Computed values

- gas-phase ion-pair formation e⁻ + SbMe2(OSiMe3) → SbMe2⁺ + OSiMe3⁻ + e⁻: ωB97M-V//ωB97X-D3(BJ) (remark: not checked against measurements) thermodynamic energy threshold E_thr at 0 K 8.27 eV
- bare GaN(10-10), F atom (in F3S; bonded to S; F-S 1.67 Å) of reacted SF6 (split into F3S (on N), F (on N) and 2 × F (on Ga)), coverage 1.01 per nm²: HSE06 ΔSCF on r2SCAN+rVV10 geometries (remark: its lab check passed, but had no case like this; other products may be lower) BE(F 1s) relative to E_vac of the surface prior to adsorption (single-line experimental calibration) 689.65 eV
- 4H-SiC(0001) surface with each topmost Si atom terminated by one H atom, etch step (*C)3Si• + CH2F2(g) → (*C)3SiF + CH2F(g) (the dangling bond taking F from CH2F2), periodic slab with a lateral area of 0.98 nm²: r2SCAN+rVV10 (remark: on the hexagonally stacked one of this polytype's two terraces; charges from the smooth valence density) partial charge (Bader) on the reacting silicon at the transition state 2.43 e, partial charge (Bader) on the reacting carbon at the transition state 0.81 e, partial charge (Bader) on the reacting fluorine at the transition state -0.67 e
- Si0.5Ge0.5(100)-(2×1) with one H on each dimer atom, then O added at 3.3 per nm², recoil ejection of SiO2 from the surface, collective outward-normal kick to SiO2 including bridging ligands, 1 Si-Ge, 1 Si-O and 2 O-Si surface bonds, Si 2.69 Å below the highest atom, 1.22 nm² cell, 0 K: PBEsol on r2SCAN geometries (remark: not checked against measurements) unrelaxed binding energy of SiO2 (cost of removal as a neutral unit, all atoms fixed) 12.77 eV
- amorphous indium zinc oxide with an atomic In:Zn ratio of 1:2, O atom (bonded to 2 In and 2 Zn; 3.66 Å from the defect) at an O vacancy with one H 2.9 Å away (charge -1; as H on metal; the missing O was bonded to 1 In and 3 Zn; the metals nearest to the vacant site are Zn at 1.5 Å, Zn at 1.6 Å, Zn at 1.9 Å, In at 2.7 Å and In at 2.9 Å): HSE06 on r2SCAN geometries (remark: such values missed their lab check; a learned potential made the glass; metals trap two of the electrons, and in HSE06 such forms are almost never as stable as charge +1) C_Q (e²qQ/h) of ¹⁷O 2.70 MHz
- Mg substitutional at the S site of freestanding single-layer 2H-MoS2: HSE (remark: not checked against measurements) E_form⁰ with respect to hcp Mg and α-S 2.64 eV
- the reaction Zn(C2H5)2* → Zn(C2H5)* + C2H5* on Ir(111) precovered with 4.8 C2H5 per nm², 1.03 nm² cell: harmonic transition-state theory on optB88-vdW//rev-vdW-DF2 (remark: the same calculation in rev-vdW-DF2 missed its lab check on clean surfaces' barriers; may be too fast, as any rise to the separated fragments isn't counted) log10 of the probability of reaction per impinging gas molecule at 300 °C, provided the layer does not block it -0.4
- Si3Ti5 (No. 193), hafnium on the silicon site (Hf_Si), Δμ_i ≤ 0 and vacancy E_f ≥ 0 as the only bounds on the rich limits, no limits from other compounds: RPBE on r2SCAN geometries (remark: not checked against measurements) solution energy of Hf under Ti-rich conditions, relative to bulk Hf 1.92 eV, solution energy of Hf under Si-rich conditions, relative to bulk Hf 3.92 eV
- bare cubic TaN(100), distorted, O atom (in OS; bonded to S, and to Ta of the surface) of reacted SOCl2 (split into OS (on Ta) and 2 × Cl (on Ta)), coverage 0.65 per nm²: RPBE ΔSCF on r2SCAN+rVV10 geometries (remark: its lab check passed, but had no case like this; the thin slab distorts; the surface is metastable, as it has a lower form; the slab is probably too thin, so it may be 0.4 eV off; other products may be lower) O 1s core-level binding energy relative to E_F (calibrated against one experimental peak) 530.76 eV
- the reaction RuCp2* → Ru(cyclo[CCHCHCHCH])(Cp)* + H* on Ru(10-15) precovered with 8.9 NH per nm², 1.69 nm² cell: optB88-vdW//rev-vdW-DF2 (remark: the same calculation in rev-vdW-DF2 missed its lab check on clean surfaces' barriers; any barrier to entering the layer is left out) saddle-point energy with respect to the gaseous reactant -0.28 eV
- near-interface O vacancy with N incorporated in an amorphous Al2O3/bixbyite In2O3(001) stack, located in bixbyite-type In2O3 at a distance of 2.4 Å from interface 1: r²SCAN (remark: one site in one model; a metastable level in HSE06; the defect moves or rebonds away from this site; includes a wider rearrangement of the stack; an unsure charge correction; the same calculation in HSE06 missed its lab check) E(+4/+3) − E_V in bixbyite In2O3 1.41 eV
- pristine GaAs (110) facet, Cl atom (bonded to Al, and to Ga of the surface) of intact adsorbed AlMe2Cl, θ = 0.74 nm⁻²: HSE06 ΔSCF on r2SCAN+rVV10 geometries (remark: its lab check passed, but had no case like this) BE(Cl 2p3/2) relative to E_vac of the surface prior to adsorption (single-line experimental calibration) 203.98 eV
- TaN(001)/a-HfO2/TaN(001) stack with 4.8 extra O atoms per nm², added O atom (bonded to 1 Hf at 2.07 Å and 4 Ta at 2.16 to 2.64 Å; 0.9 Å outside the electrode's outer plane) at O on N's site (0.9 Å outside the electrode's outer plane) in a stack: PBEsol ΔSCF on r2SCAN geometries (remark: atoms' shifts narrowly missed their lab check; one small model of the interface; the stack has a lower, rebuilt form; the oxide's binding energies are probably too high) Fermi-level-referenced O 1s binding energy (calibrated with one measured line) 531.32 eV
- gaseous BCl2(OSiMe3), name: dichloro(trimethylsiloxy)borane: G0W0@ωB97X-D3(BJ)//ωB97X-D3(BJ) E_B of occupied level 1 (numbered from the HOMO, degenerate levels grouped) 11.2 eV, E_B of occupied level 2 (numbered from the HOMO, degenerate levels grouped) 11.2 eV, E_B of occupied level 3 (numbered from the HOMO, degenerate levels grouped) 11.5 eV, E_B of occupied level 4 (numbered from the HOMO, degenerate levels grouped) 11.9 eV, E_B of occupied level 5 (numbered from the HOMO, degenerate levels grouped) 12.4 eV, E_B of occupied level 6 (numbered from the HOMO, degenerate levels grouped) 12.5 eV
- the gas-phase protolysis SiH3N(CH3)2 + CH3CH(CH3)OH → SiH3OCH(CH3)2 + HN(CH3)2: transition-state theory with Eckart tunneling on ωB97M-V//ωB97X-D3(BJ) (remark: this method missed its lab check on rates) log₁₀ reaction probability per collision (100 °C, high-pressure limit) -13.6, log₁₀ reaction probability per collision (200 °C, high-pressure limit) -12.2, log₁₀ reaction probability per collision (300 °C, high-pressure limit) -11.3, log₁₀ reaction probability per collision (400 °C, high-pressure limit) -10.6
- hydroxylated anatase TiO2(001), with 4.7 terminal OH per nm², O atom (in C6H18N3O3Ti; bonded to O and C, and to Ti of the surface) of the adsorbed product of the step O-Ti(NMe2)3* + O3 → O-Ti(NMe2)2(NMeCH2-OOOH)* (earlier: Ti(NMe2)4 binds at O-H and loses NMe2 as HNMe2), coverage 0.78 per nm²: r2SCAN on r2SCAN+rVV10 geometries (remark: the real surface's full reconstruction is left out; the product may have lower forms) ground-state q_Bader(O) -0.58 e
- Cl-terminated Ge(100)-(2×1) (one Cl per dimer atom), surface Cl atom (bonded to Hf of the adsorbate; 0.1 Å above the adsorbate-free surface's top heavy atom) beside reacted Hf(NMe2)4 (turned into C8H24ClHfN4 (with Cl from the slab, on Ge)), θ = 0.78 nm⁻²: PBEsol ΔSCF on r2SCAN+rVV10 geometries (remark: its lab check passed, but had no case like this; other products may be lower) BE(Cl 2p3/2) relative to E_vac of the surface prior to adsorption (single-line experimental calibration) 203.51 eV
- the aqueous half-reaction [GeCl(OH)3] + 2 H⁺ + 2 e⁻ ⇌ [GeCl(OH)(H2O)2]: LC-ωPBE-D3(BJ)/SMD//B3LYP-D4 with no outer waters (remark: the same calculation in ωB97M-V/SMD missed its lab check; the method's mean absolute error on like measurements is 0.44 V) standard-state reduction potential referenced to SHE -0.40 V
- amorphous indium gallium oxide with an atomic In:Ga ratio of 1:5, O atom (bonded to 3 Ga; 2.39 Å from the defect) at an O vacancy holding one H (charge +1; as H on metal; the missing O was bonded to 4 Ga; nearest metals Ga at 1.9 Å, Ga at 2.1 Å, Ga at 2.5 Å, Ga at 2.7 Å and Ga at 3.0 Å): HSE06 on r2SCAN geometries (remark: such values missed their lab check; a learned potential made the glass; the structure isn't a minimum in HSE06; includes a lasting rearrangement of the glass) C_Q (e²qQ/h) of ¹⁷O 5.79 MHz
- adsorbate-free Rh (111) facet, Cl atom (bonded to W) of intact adsorbed WOCl4, θ = 1.01 nm⁻²: PBEsol ΔSCF on r2SCAN+rVV10 geometries (remark: its lab check passed, but had no case like this; partly dissociated, with a bond stretched by over 18%; at best metastable, as a reacted form is lower; a charge-transfer final state, so the main line may lie higher) Cl 2p3/2 core-level binding energy relative to E_F (calibrated against one experimental peak) 198.10 eV
- Si-site B substitution at the coincidence interface joining tetragonal WSi2(110) to Si-terminated 3C-SiC(111), 1 solute per 0.71 nm², 4:9 surface unit cell match, twist angle 0.2°, SiC strain -1.7% and -2.5%: RPBE (remark: the same calculation in r2SCAN missed its lab check; an idealized interface, with no sites tried inside the SiC; includes a transfer of charge that parted faces wouldn't have) Rice-Wang strengthening energy per solute atom (positive = strengthening, negative = embrittling), solute remaining on the SiC surface -1.17 eV
- MgO2Zn (No. 26), tin on the magnesium site (Sn_Mg), ordered phase of the alloy: r²SCAN unpaired electron number in the q = +2 state 0.0, unpaired electron number in the q = +1 state 1, unpaired electron number in the q = 0 state 0.0, local magnetic moment on the Sn atom in charge state +1, within its PAW sphere 0.16 Bohr magnetons
- surface step CH2C(O)CCHCHC* + O* → CHC(O)CCHCHC* + OH* on the (111) face of platinum: harmonic transition-state theory on optB88-vdW//rev-vdW-DF2 (remark: the same calculation in rev-vdW-DF2 missed its lab check on barriers) lg(k_f/s⁻¹) at 200 °C, site-normalised, unit coverages 1.6, lg(k_f/s⁻¹) at 300 °C, site-normalised, unit coverages 3.6, lg(k_f/s⁻¹) at 400 °C, site-normalised, unit coverages 5.0, log10 of the reverse rate constant in s⁻¹ at 300 °C, per site at unit coverages 2.6
- Sn-alloyed polar Pca2₁ ZrO2 with Sn on 6.25% of cation sites, ε = 0% (biaxial), (001) film, Zr30Sn2O64 SQS supercell, uniform P reversal, oxygen moving across the cation planes via a Pbcm structure: HSE06 on r2SCAN+rVV10 geometries calculated energy gap (at the transition state) 5.35 eV